r2SCAN+rVV10 gives initially bare GaN(10-10), after adsorbing 2.0 HF per nm² (0.99 nm² cell) an avg. Bader partial charge, added H on 1 N of 0.42 e and a mean H-N bond distance for added H coordinated to 1 N of 1.024 Å.
PBE0-D3(BJ)//ωB97X-D3(BJ) gives H⁻ production by DEA to gas-phase SnH2(NH2) with SnH(NH2) as the neutral fragment (remark: not checked against measurements) a thermochemical reaction threshold ΔE(0 K) of 0.91 eV.
optB88-vdW//r2SCAN+rVV10 gives tetrakis(dimethylamido)titanium adsorbed on a-TiO2 with an OH site density of 4.1 sites/nm² (lateral cell area: 1.46 nm²) (remark: not checked against measurements; one patch of a glass that a learned potential made) an energy change on adsorption of the intact molecule (negative if bound) of -1.86 eV.
r2SCAN gives Pt on Ge's site in GeSi3 (P-4m2) (an ordered alloy) (remark: may be far off, from a poor partition) a Bader charge of the Pt atom in charge state +1 of -1.72 e, a Bader charge of the Pt atom in charge state 0 of -1.83 e and a Bader charge of the Pt atom in charge state -1 of -1.93 e.
r2SCAN gives an In atom (bonded to 5 O; 3.11 Å from the defect) at an O vacancy (charge 0; the missing O was bonded to 2 Ga and 1 Zn; nearest metals Ga at 1.4 Å, Ga at 1.4 Å, Zn at 2.1 Å, In at 3.1 Å and Zn at 3.2 Å) in amorphous InGaZnO_x (In/Ga/Zn molar ratio 1/1/2) (remark: such values missed their lab check, which had only other elements; a learned potential made the glass) a quadrupole coupling constant C_Q of ¹¹⁵In of -307 MHz and a ηQ of 0.53.
LAK on r2SCAN geometries predicts that an O atom (bonded to 4 In; 2.87 Å from the defect) at interstitial H (charge -1; as a hydroxyl; nearest metals Ga at 2.3 Å, In at 2.4 Å, In at 2.6 Å, Zn at 2.7 Å and In at 2.7 Å) in amorphous InGaZnO_x (In/Ga/Zn molar ratio 4/1/1) (remark: such values missed their lab check; a learned potential made the glass; metals trap two of the electrons, and in HSE06 such forms are almost never as stable as charge +1) has a ¹⁷O QCC (C_Q) of 2.11 MHz.
r2SCAN+rVV10 gives (2,4-dimethylpentadienyl)(ethylcyclopentadienyl)ruthenium adsorbed on a full inhibitor layer of 3-hexyne (bound by hexyne → C6H9* + ½ H2; 3.2 per nm²) on bare ruthenium(0001) (lateral cell area: 1.57 nm²) (remark: not checked against measurements) an energy change on adsorption of the intact molecule (negative if bound) of -0.72 eV.
harmonic transition-state theory on rev-vdW-DF2 predicts that the reaction O2* → 2 O* on Si-terminated tetragonal MoSi2(112) precovered with 12.1 O per nm² (1.24 nm² cell) (remark: this method missed its lab check on clean surfaces' barriers; the layer has a lower arrangement that the search missed; the surface itself rearranges; the layer rearranges into a higher form than its reference, and a lower one may exist; may include a further rebuilding of the surface; the path may rise further; any barrier to entering the layer is left out; only an estimate, as no saddle converged) has a decadic logarithm of the reactive sticking coefficient at 300 °C in the absence of blocking by the layer of 0.0.
rev-vdW-DF2 gives MoBr3 (P6_3/mcm, hexagonal) (remark: has imaginary modes; open d shells are described poorly without a U) a ΔE(Pmmn − this structure) of 0.006 eV per atom.
HSE06 on r2SCAN geometries gives the inclusion of four hexagonally stacked layers on (111) in SiC (F-43m) (both faces together) (remark: not checked against measurements) a fault energy per unit area of 32.6 mJ/m².
PBEsol gives the band of the O-H stretch of hydrogen-bonded OH bonded to Hf and Si (one mode per cell) at the reacting site after the step O-H* + HfCl4 → O-HfCl3* + HCl on a-SiO2 terminated by OH at an areal density of 4.1 nm⁻² (lateral cell size 1.5 nm²) (remark: one small patch, and a learned potential made the glass; the product may have lower forms) a mean length of the bonds involved in the stretch of 0.996 Å.
rev-vdW-DF2 predicts that cyclo[CCCH(O)CHCHCH]* on Ir(211) (remark: this method missed its lab check) has a ΔE_form with H2O, CH4 and H2 gases as the energy reference of 5.98 eV.
r2SCAN+rVV10 gives the reaction GeH3Cl(g) → GeH3* + Cl* (dissociative adsorption) at the two atoms of one dimer (bare Si and bare Si) on (001)-oriented Si with an otherwise Cl-saturated 2×1 surface reconstruction (periodic cell with a 2.36 nm² cross section) (remark: so low a frequency is only rough) a lower bound on the magnitude of the unstable-mode frequency at the transition state of 158 cm⁻¹.
r2SCAN-D4//ωB97X-D3(BJ) gives the gas-phase reaction CH3CH2OH + Si(OH)3(Si(OH)3) → SiH(OH)3 + Si(OH)3(OCH2CH3) (second reactant: a molecular model of an oxygen vacancy, which is an Si-Si bond; surface modeled: silica) (remark: not checked against measurements) a ΔrH(298 K) of -139.0 kJ mol⁻¹.
transition-state theory on r2SCAN+rVV10 gives the reaction O-H* + Ru(EtCp)2 → O-Ru(EtCp)* + EtCpH (Ru(EtCp)2 = bis(ethylcyclopentadienyl)ruthenium) at a full inhibitor layer of trimethoxy(propyl)silane (bound by Si(nPr)(OMe)3 + H* → SiC5H13O2* + CH4O; 2.0 per nm²), less one molecule per cell, on amorphous WO3 with 4.1 OH per nm² (a model of tungsten's native oxide) (1.46 nm² cell, gas at 10 Pa) (remark: not checked against measurements; from a constrained structure, not a true saddle; one patch of a glass that a learned potential made; with estimated vibrations) a log₁₀ of the net reaction rate per surface site (s⁻¹) at 150 °C, side reactions ignored of -6.9, a log₁₀ of the net reaction rate per surface site (s⁻¹) at 250 °C, side reactions ignored of -4.7 and a log₁₀ of the net reaction rate per surface site (s⁻¹) at 350 °C, side reactions ignored of -3.3.
r2SCAN+rVV10 predicts that cubic zinc-blende Ga0.75Sc0.25N with 8.33% of the cations substituted by Lu (stress-free, Ga32Sc12Lu4N48 SQS supercell, one configuration) has a V per cation of 24.87 Å3.
r2SCAN predicts that Pb substituting for W at the (112) coherent twin boundary in W (Im-3m, cubic) has a net atomic charge of Pb from Bader analysis, site nearest the fault plane of -0.25 e, a shortest interatomic distance from Pb at the site adjacent to the fault plane (closest site) of 2.831 Å, a Bader charge of Pb far from the fault of -0.26 e, a nearest-neighbor distance of Pb far from the fault of 2.828 Å and a ΔV_rel at a site remote from the fault plane of 5.8 Å3.
ωB97M-V//ωB97X-D3(BJ) predicts that the gas-phase dissociation Nb(NtBu)F → Nb(NtBu) + F (remark: not checked against measurements) has a bond dissociation energy at 0 K of 6.05 eV.
HISS gives a single N-for-O substitution in an amorphous oxide with cation composition In:Ga:Zn = 2:1:2 (EF at CBM, vs. ½N2 and ½O2, original O-site coordination: 1 Zn (1.98 Å) + 2 In (2.08, 2.09 Å)) (remark: a learned potential made the glass; not checked against measurements, and a related check on crystals missed; a single hole may be bound too weakly; one site in one model) a defect formation energy, q = 0 of 4.57 eV.
r2SCAN+rVV10//rev-vdW-DF2 predicts that CN adsorbed on Al/Co-terminated CoAl(110) (simulation cell of 0.91 nm² in the surface plane) (remark: not checked against measurements; the energy of spin polarization is rev-vdW-DF2's; the slab's lower magnetic state isn't used) has a Ē_f per adsorbate (θ = 6.6 nm⁻², zero of energy: CH4(g), NH3(g), H2(g)) of 1.97 eV.
r2SCAN+rVV10 predicts that RuO4 adsorbed on a full inhibitor layer of butanal (bound by butanal → C4H7O* + ½ H2; 5.6 per nm²) on bare TiN(100) (1.78 nm² cell) (remark: not checked against measurements; the adsorbed precursor is ionized, so this holds only at about one per cell) has an energy change on adsorption of the intact molecule (negative if bound) of -1.06 eV.
r2SCAN gives an H atom (neighbours Zn at 1.59 Å (which has 3 O), Zn at 1.77 Å (3 O); nearest O at 2.84 and 2.90 Å) at an O vacancy holding two H (charge 0; as two H on metals; the missing O was bonded to 1 Ga and 3 Zn; nearest metals Zn at 1.7 Å, Zn at 1.9 Å, Zn at 2.5 Å, Ga at 3.1 Å and In at 3.4 Å) in amorphous InGaZnO4 (remark: such values missed their lab check, which had only other elements; a learned potential made the glass) a ²H quadrupolar coupling constant (C_Q) of 0.052 MHz and a ηQ of 0.64.
r2SCAN+rVV10 predicts that r-TiO2 (rutile phase) ((101)-oriented film, 25% of the strain needed to match SnO2, P1 symmetry) (remark: not checked against measurements; its symmetry isn't settled) has an O weight at the valence band maximum (VBM) of 0.96 and a proportion of the conduction band edge derived from titanium states of 0.96.
HSE06 on r2SCAN+rVV10 geometries gives an α-In2Se3-type monolayer of In2S3 (at +4% biaxial strain, relaxed from a polar start, fourfold metal below and sixfold above) (remark: not checked against measurements) a calculated energy band gap of 1.80 eV.